We ran mBEEF on zeta′-SnAu5 (remark: doubtful: it includes the strain energy of another functional's geometry) and found that its formation energy per atom is 0.0 eV per atom. Measurements on it find a formation enthalpy of -34.8 kJ/mol (ζ′, hcp).

We ran PBEsol on La2SrO2F4 (space group I4/mmm) and found that its formation energy per atom is -3.8 eV per atom.

When Co4Sb3AsS4 (space group P1) is calculated with PBEsol, the formation energy per atom is -0.5 eV per atom.

We ran r2SCAN on BaTiTa2O8 (space group P-3m1) and found that its formation energy per atom is -3.1 eV per atom.

When Cd3Hg3Se2Te4 (space group Cm) is calculated with MS1 (remark: doubtful: it includes the strain energy of another functional's geometry), the formation energy per atom is -0.4 eV per atom.

We ran vdW-DF-cx on RuYP (space group P-62m) (remark: doubtful: it includes the strain energy of another functional's geometry) and found that its formation energy per atom is -1.1 eV per atom.

We ran PBEsol on Al2AuLiS4 (space group I-4) and found that its formation energy per atom is -1.0 eV per atom.

We ran SevenNet-l3i5 (machine-learned potential) on Pb2Sn2MgTe5 (space group R3m) and found that its formation energy per atom is -0.4 eV per atom.